* 4H-silicon carbide (space group P63mc), Si-site Cr, most stable configuration of each charge state: hybrid DFT (HSE06) (remark: not checked against measurements) lowest principal value of the elastic dipole (positive if it expands the crystal) (charge +1, Fermi level at the valence band top) -1.6 eV, middle principal value of the elastic dipole (positive if it expands the crystal) (charge +1, Fermi level at the valence band top) 2.5 eV, highest principal value of the elastic dipole (positive if it expands the crystal) (charge +1, Fermi level at the valence band top) 3.7 eV
* monoclinic HfO2 (space group P21/c), S on O's site, in its lowest form at each charge: hybrid DFT (HSE06) (remark: not checked against measurements) lowest principal value of the elastic dipole (positive if it expands the crystal) (charge 0) -3.1 eV, middle principal value of the elastic dipole (positive if it expands the crystal) (charge 0) 7.8 eV, highest principal value of the elastic dipole (positive if it expands the crystal) (charge 0) 23.3 eV
* w-aluminum nitride, Al-site Pd, most stable configuration of each charge state: DD-r2SCAN (remark: not checked against measurements) lowest principal value of the elastic dipole (positive if it expands the crystal) (charge -1, Fermi level at the valence band top) 4.2 eV, middle principal value of the elastic dipole (positive if it expands the crystal) (charge -1, Fermi level at the valence band top) 14.3 eV, highest principal value of the elastic dipole (positive if it expands the crystal) (charge -1, Fermi level at the valence band top) 18.5 eV
* diamond cubic silicon, Ga on a lattice site next to Ga on a lattice site, most stable configuration of each charge state: DD-r2SCAN lowest principal value of the elastic dipole (positive if it expands the crystal) (charge -1, Fermi level at the valence band top) -0.8 eV, middle principal value of the elastic dipole (positive if it expands the crystal) (charge -1, Fermi level at the valence band top) 6.4 eV, highest principal value of the elastic dipole (positive if it expands the crystal) (charge -1, Fermi level at the valence band top) 6.4 eV
* corundum (aluminium oxide), Al-site Ge next to an Al vacancy, in the lowest-energy configuration along its migration path: DFT (r2SCAN) (remark: a rival form or path lies close; not checked against measurements) lowest principal value of the elastic dipole (positive if it expands the crystal) (charge -2, Fermi level at the valence band top) 2.4 eV, middle principal value of the elastic dipole (positive if it expands the crystal) (charge -2, Fermi level at the valence band top) 13.1 eV, highest principal value of the elastic dipole (positive if it expands the crystal) (charge -2, Fermi level at the valence band top) 13.1 eV
* HfZrO4 (space group Pc), W on Hf's site next to a vacancy of Zr, an ordered alloy, in its lowest form at each charge: DFT (r2SCAN) (remark: not checked against measurements) lowest principal value of the elastic dipole (positive if it expands the crystal) (charge -2, Fermi level at the valence band top) 3.3 eV, middle principal value of the elastic dipole (positive if it expands the crystal) (charge -2, Fermi level at the valence band top) 7.7 eV, highest principal value of the elastic dipole (positive if it expands the crystal) (charge -2, Fermi level at the valence band top) 11.0 eV
* β-Ga2O3 (space group C2/m), interstitial Li, in its lowest form at each charge: DFT (r2SCAN) (remark: not checked against measurements) lowest principal value of the elastic dipole (positive if it expands the crystal) (charge +1, Fermi level at the valence band top) 1.3 eV, middle principal value of the elastic dipole (positive if it expands the crystal) (charge +1, Fermi level at the valence band top) 5.0 eV, highest principal value of the elastic dipole (positive if it expands the crystal) (charge +1, Fermi level at the valence band top) 11.0 eV